Simulation summary

[DFT-r2SCAN] TaFe5Al4 (space group P4/mmm): plasma frequency = 2.17 eV, vF,rms = 2.60 ×10⁵ m/s, interconnect figure of merit ρλ = 30.0 ×10⁻¹⁶ Ω m², ħω_p,min = 1.69 eV, maximum plasma frequency = 2.37 eV, figure of merit ρλ along the optimal transport axis = 25.9 ×10⁻¹⁶ Ω m²
[r²SCAN+rVV10] Y3Te2Se2 (space group C2/m): average Bader volume per Y atom = 16.0 Å^3, average Bader volume per Te atom = 44.1 Å^3, average Bader volume per Se atom = 34.3 Å^3
[DFT-r2SCAN] Cs2Be2F7 (space group C2/m): volume = 16.9 Å³ per atom
[r²SCAN+rVV10] CsRb2Ge2Br7 (space group C2/m): computed band gap = 1.25 eV
[DFT-r2SCAN] ScRuIn3 (space group Pm-3m): shear modulus = 44.1 GPa, Young's modulus = 116 GPa, Poisson ratio (ν) = 0.32, mass per unit volume = 8.19 g/cm^3, inverse volume compressibility = 106 GPa, universal anisotropy = 2.7
[DFT-r2SCAN] Ca2Cu4SnGe3 (space group P-4m2), Sn-119 Mossbauer data: Sn Mössbauer isomer shift with respect to CaSnO3 or SnO2 = 1.93 mm/s, nuclear quadrupole splitting of Sn = 1.35 mm/s, electric field gradient Vzz at Sn = -16.3 ×10²¹ V/m², Sn quadrupolar asymmetry parameter ηQ = 0.00
[r²SCAN+rVV10] CsNaPbS2 (space group C2/m): electric field gradient Vzz at Cs = -6.86 ×10²¹ V/m², Cs quadrupolar asymmetry parameter ηQ = 0.30, absolute value of eQV_zz/h at the cesium nucleus = 0.569 MHz, highest nuclear quadrupole resonance frequency of cesium = 0.121 MHz, electric field gradient Vzz at Na = 0.67 ×10²¹ V/m², Na quadrupolar asymmetry parameter ηQ = 0.65
[DFT-r2SCAN] NiCu3 (space group Cmmm): volume-normalised absorption cross-section of a small spherical particle in water over 400–700 nm = 21 μm²/μm³, volume-normalised absorption cross-section of a small spherical particle in water over 700–1350 nm = 3.6 μm²/μm³
[DFT-r2SCAN] LiCaP (space group Pnma): electron effective mass for density of states calculations = 1.0 m₀, conduction band effective density of states Nc at room temperature = 2.7e+19 per cm³, gap to the next-higher conduction band = 0.00 eV, effective mass (holes) = 0.52 m₀, DOS effective mass m*_DOS (holes) = 0.59 m₀, NV (300 K) = 1.1e+19 per cm³
[DFT-r2SCAN] YSc2AlS6 (space group R3): me* = 1.20 m₀
[DFT-r2SCAN] YFe2As2 (space group I4/mmm): ⟨q_Bader⟩(Y) = 1.72 e, ⟨q_Bader⟩(Fe) = 0.42 e, ⟨q_Bader⟩(As) = -1.28 e
[DFT-r2SCAN] Ta3Ga2N (space group P4132): plasma frequency = 1.89 eV, vF,rms = 2.67 ×10⁵ m/s, interconnect figure of merit ρλ = 41.0 ×10⁻¹⁶ Ω m²
[r²SCAN+U+rVV10] PaTiCl6 (space group C2/m): me* = 4.30 m₀
[r²SCAN+U] GdVO3 (space group P-1): Weiss constant θ = -12 K; vs lab value: GdVO3 (Pnma): Curie-Weiss temperature = -5 K (Gd sublattice, fitted below the V ordering temperature)
[DFT-r2SCAN] Ir2CuGa2 (space group P4/mbm): electric field gradient Vzz at Cu = 0.84 ×10²¹ V/m², Cu quadrupolar asymmetry parameter ηQ = 0.00, absolute value of eQV_zz/h at the copper nucleus = 4.46 MHz, highest nuclear quadrupole resonance frequency of copper = 2.23 MHz, electric field gradient Vzz at Ga = -6.07 ×10²¹ V/m², Ga quadrupolar asymmetry parameter ηQ = 0.75
[DFT-r2SCAN] Ni3Ga2S2 (space group R-3m): shear modulus = 41.8 GPa, Young's modulus = 109 GPa, Poisson ratio (ν) = 0.31, mass per unit volume = 6.37 g/cm^3, inverse volume compressibility = 94.8 GPa, universal anisotropy = 1.2
[r²SCAN+rVV10] Sc5SbTe5 (space group C2/m): elastic modulus c46 = -0.3 GPa
[r²SCAN+rVV10] Cs2Au2SnS4 (space group Fddd): bulk modulus = 20 GPa
[DFT-r2SCAN] Ca2BN2H (space group Pnma): Pugh's ductility index (B/G) = 2.72, longitudinal wave speed cL = 6.70 km/s, transverse wave speed cT = 3.33 km/s, average sound velocity = 3.74 km/s, characteristic Debye temperature Θ = 463 K, κ_min = 1.3 W/(m·K)
[r²SCAN+rVV10] EuOI (europium(III) oxyiodide) (space group P4/nmm): unscreened free-carrier plasma energy ħω_p = 1.08 eV, smallest principal Drude plasma energy ħω_p = 0.61 eV, lowest plasmon energy = 15.50 eV, solar absorptance at zero transmittance = 86 %, luminous transmittance of a 10 nm thick film = 92 %, width of the hyperbolic frequency range = 0.00 eV
[r²SCAN+U] Sr2CuRuO6 (space group I4/m): plasma frequency = 1.46 eV, vF,rms = 1.43 ×10⁵ m/s, interconnect figure of merit ρλ = 36.1 ×10⁻¹⁶ Ω m², ħω_p,min = 1.29 eV, maximum plasma frequency = 1.53 eV, figure of merit ρλ along the optimal transport axis = 34.8 ×10⁻¹⁶ Ω m²
[DFT-r2SCAN] FeRh2Ir (space group Cmmm): plasma frequency = 6.07 eV, vF,rms = 4.66 ×10⁵ m/s, interconnect figure of merit ρλ = 7.03 ×10⁻¹⁶ Ω m², ħω_p,min = 5.25 eV, maximum plasma frequency = 7.38 eV, figure of merit ρλ along the optimal transport axis = 5.19 ×10⁻¹⁶ Ω m²
[r²SCAN+rVV10] RbBeCl3 (space group Cmc21): average Bader volume per Rb atom = 28.1 Å^3, average Bader volume per Be atom = 1.8 Å^3, average Bader volume per Cl atom = 31.9 Å^3
[DFT-r2SCAN] Hf9W4As (space group P63/mmc): density of states at the Fermi energy = 0.55 per eV per atom